| Crystal | Symmetry | Case | Functional | Remark | Effective mass of electrons [m_e] | experiment |
|---|---|---|---|---|---|---|
| C6CoCs2KN6 | Fm-3m, No. 225 | - | HSE06 hybrid DFT | doubtful: two programs disagree under PBEsol | 0.70 | - |
| AsO8Sc2V | I-4, No. 82 | uniaxial strain ∥ [001]: -1% | DFT-LDA | doubtful | 3.17 | - |
| Se2Te | C2, No. 5 | - | TASK | - | 0.17 | - |
| wurtzite-stannite Ag2GeHgS4 | - | - | r2SCAN meta-GGA | - | 0.12 | - |
| YSeCl | Pmmn | - | vdW-DF-C09 | doubtful | 0.62 | - |
| GeNiTi half-Heusler | - | uniaxial strain ∥ [111]: +2.4% | SCAN | - | 0.87 | - |
| sodium hexafluorotantalate | R-3m, No. 166 | - | DFT (PBEsol) | doubtful | 1.71 | - |
| MoSe4Te4W3 | Cm, No. 8 | uniaxial strain ∥ [100]: +1% | rev-vdW-DF2 | doubtful | 0.54 | - |
| BeCd2MgTe4 | P3m1, No. 156 | - | r2SCAN meta-GGA | - | 0.15 | - |
| Ba3Mo2O9 | R-3m, No. 166 | - | DFT (PBEsol) | - | 0.96 | - |
| silver(I) selenide | Cmcm, No. 63 | - | OFR2 | - | 0.22 | Ag2Se (P212121): electron mass 0.12 m_e |
| O6SnTa2 | C2/m, No. 12 | (001)-plane biaxial strain: -2.4%, cell clamped out of plane | r2SCAN meta-GGA | - | 0.93 | - |
| r-boron nitride | - | shear strain of +3% between the [1-100] and [11-20] directions | HSE06 hybrid DFT | - | 0.48 | - |
| C4H12F4O2Se2Sn2 | P-1, No. 2 | uniaxial strain ∥ [100]: +1.2% | PBEsol+D3(BJ) | doubtful: the cell may not be fully relaxed | 1.43 | - |
| 4H-silicon carbide | P6_3mc, No. 186 | shear strain of +4.5% between the [1-100] and [11-20] directions | r2SCAN meta-GGA | - | 0.34 | unstrained SiC (4H, P63mc): electron mass 0.4 m_e (per valley with 3 valleys, used for Richardson constant on (0001)) |
| AsGa8P3Sb4 | C2, No. 5 | - | r2SCAN meta-GGA | - | 0.07 | - |
| HgMg2S4Zn | P3m1, No. 156 | - | HSE06 hybrid DFT | - | 0.22 | - |
| tetragonal strontium stannate | - | (001)-plane biaxial strain: -1.5% | N12 | - | 0.32 | - |
| Cd3GeS3Te | Amm2, No. 38 | (001)-plane biaxial strain: -1.5% | GLLB-SC | - | 0.45 | - |
| C10H8Cl2CuI2N2 | P-1, No. 2 | - | r2SCAN+D3(BJ) | doubtful: the result may have an error that comes from the set-up or the analysis | 3.49 | - |
| CdPb2S2Se | Imm2, No. 44 | shear strain of +1.5% between the [001] and [100] directions | GLLB-SC | - | 0.20 | - |
| CdN3NbZn | Cm, No. 8 | - | DFT (PBEsol) | - | 1.14 | - |
| CaH6RuSr | F-43m, No. 216 | - | r2SCAN meta-GGA | - | 0.70 | - |
| 2H-tungsten telluride | - | external pressure of 3 GPa | rev-vdW-DF2 | - | 0.37 | - |
| C8H9IN2O3 | P-1, No. 2 | - | HSE03+SOC | doubtful | 3.45 | - |
| C2H8CdN2O4Te2 | P2_1/c, No. 14 | external pressure of 8 GPa | HSE06 hybrid DFT | doubtful | 1.18 | - |
| C6H2Cl2N2O | P212121 | - | rVV10 | - | 4.57 | - |
| BaH5RhSr | Imm2, No. 44 | uniaxial strain ∥ [100]: +1.2% | DFT (PBEsol) | - | 0.68 | - |
| Ba2MnS3 | Pnma | on the lattice of Ba2ZnS3 | HSE06 hybrid DFT | - | 0.58 | - |
| KAg3CdC6N6 | P312 | - | r2SCAN meta-GGA | - | 0.57 | - |
| FPS3 | Pc, No. 7 | - | PBEsol+D3(BJ) | - | 1.85 | - |
| Al2Cl2SSe | Pm, No. 6 | uniaxial strain ∥ [010]: -1.2% | DFT-LDA | - | 0.46 | - |